Calculated properties

(10-10)-oriented ordered Hf0.5Ti0.5N surface (P6_3/mmc, #194), slab: large; RPBE; adsorption energy of H by RPBE -0.51 eV
ScMg2Ni (Cmcm), (010) surface, slab: large; RPBE; adsorption energy of H by RPBE -0.09 eV; adsorption energy of CO by RPBE -0.41 eV; adsorption energy of H less that of CO by RPBE 0.32 eV
(001)-oriented Pd5Hg surface (Cm, #8), slab: large; RPBE (remark: relaxed again to a volume 12% larger than its try's); adsorption energy of H by RPBE -0.13 eV; adsorption energy of S by RPBE -0.30 eV; adsorption energy of H less that of S by RPBE 0.18 eV
(100)-oriented Ni2GaSn surface (P2_1, #4); RPBE (remark: relaxed again to a volume 9% larger than its try's); adsorption energy of H by RPBE -0.06 eV